{"formula": "NiRh₃", "sg": "R3̄m", "case": "on the lattice of Co3Ni", "xc": "r²SCAN", "density of states within about 0.2 eV of the Fermi level [states/eV per atom]": 1.022, "mean Fermi velocity [10⁵ m/s]": 5.213, "spin polarisation near the Fermi level [%]": -14.76, "largest spin moment on one atom [μB]": 0.437}